Calculated properties

With GGA-PBEsol, we obtain for CdZnAsI (space group R3m, no. 160) (-3% equibiaxial strain in (0001)) an a-axis length of 4.297 angstrom, a length of lattice vector c of 21.85 angstrom, a mass per unit volume of 5.413 g/cm³, an average nearest-neighbor distance of 2.495 angstrom, a shortest I nearest-neighbour distance of 2.820 angstrom and a distance from I to its farthest first-shell neighbor of 2.820 angstrom.
With r²SCAN, we obtain for YLu3Ni4Sb4 (space group P-43m) (at 12 GPa) an a-axis length of 6.058 angstrom, a mass per unit volume of 9.973 g/cm³, an average nearest-neighbor distance of 2.617 angstrom, a shortest Lu nearest-neighbour distance of 2.617 angstrom, a distance from Lu to its farthest first-shell neighbor of 2.617 angstrom and a relative change in volume ΔV/V_0 of -8.983 %.
Calculations on Sm2Co2InSn3 (space group Cmcm) with GGA-PBE yield an a-axis length of 4.437 angstrom, a lattice parameter b of 16.70 angstrom and a length of lattice vector c of 9.584 angstrom.
With GGA-PBE, we obtain for Tb3Ni2Tl2P4 (space group P-3m1, no. 164) an a-axis length of 3.981 angstrom and a length of lattice vector c of 17.45 angstrom.